1. the transition state of the gas-phase reaction Si(CH3)3(NHSi(CH3)3) + Si(NH2)4 → Si(CH3)3(NHSi(NH2)3) + Si(CH3)3(NH2), singlet path; second reactant: a molecular model of an amino group; surface modeled: silicon nitride: ωB97X-D3(BJ) H-N distance (forming bond) 1.11 Å, H-N Mayer bond order (forming bond) 0.67
2. reactant complex of the gas-phase protolysis Si(CH3)3(N(CH3)2) + HCOOH → Si(CH3)3(OCHO) + HN(CH3)2, spin singlet: ωB97X-D3(BJ) H-N distance (bond that the reaction forms) 1.66 Å, H-N Mayer bond order (bond that the reaction forms) 0.15
3. TS of the addition reaction WOF4(g) + NH3(g) → W(NH2)(OH)F4(g), S = 0 pathway: ωB97X-V H-N distance (breaking bond) 1.52 Å, H-N Mayer bond order (breaking bond) 0.25, W-N distance (forming bond) 2.14 Å, W-N Mayer bond order (forming bond) 0.81, H-O distance (forming bond) 1.09 Å, H-O Mayer bond order (forming bond) 0.65
4. the gas-phase reaction C6H5NH2 + Si(NH2)(OSiH3)3 → NH3 + Si(OSiH3)3(NHC6H5), second reactant: a molecular model of an amino group on oxide; surface modeled: silicon oxynitride: ωB97X-D3(BJ) H-N distance (reacting bond in the first reactant) 1.01 Å, H-N Mayer bond order (reacting bond in the first reactant) 0.98, Si-N distance (reacting bond in the second reactant) 1.70 Å, Si-N Mayer bond order (reacting bond in the second reactant) 1.31, Hirshfeld charge on the Si at the reaction site in the second reactant 0.58 e
5. the product complex of the gas-phase reaction Ti(N(CH3)2)4 + cyclo[NHSiH2NHSiH2] → Ti(cyclo[NSiH2NHSiH2])(N(CH3)2)3 + HN(CH3)2, singlet; second reactant: a molecular model of a silazane ring of two Si; surface modeled: silicon nitride: ωB97X-D3(BJ) H-N distance (bond that the reaction forms) 1.02 Å, H-N Mayer bond order (bond that the reaction forms) 0.91
6. transition state of the gas-phase reaction CoCp(CO) + Si(NH2)(OSiH3)3 → CoH(NHSi(OSiH3)3)Cp(CO), singlet path; second reactant: a molecular model of an amino group on oxide; surface modeled: silicon oxynitride: ωB97X-D3(BJ) H-N distance (breaking bond) 1.53 Å, H-N Mayer bond order (breaking bond) 0.17, Co-H distance (forming bond) 1.45 Å, Co-H Mayer bond order (forming bond) 0.67, Co-N distance (forming bond) 1.93 Å, Co-N Mayer bond order (forming bond) 0.69
7. reactant complex of the gas-phase reaction Hf(N(CH3)2)3Cp + SiH3NHSiH3 → Hf(N(SiH3)2)(N(CH3)2)2Cp + HN(CH3)2, singlet; second reactant: a molecular model of an imide bridge; surface modeled: silicon nitride: ωB97X-D3(BJ) H-N distance (bond that the reaction forms) 2.04 Å, H-N Mayer bond order (bond that the reaction forms) 0.06
8. the reactant complex of the gas-phase reaction Si(CH3)3(N(CH3)2) + SiH3OH → Si(CH3)3(OSiH3) + HN(CH3)2, singlet; second reactant: a molecular model of a lone silanol, in its smallest model; surface modeled: silica: ωB97X-D3(BJ) H-N distance (bond that the reaction forms) 1.78 Å, H-N Mayer bond order (bond that the reaction forms) 0.09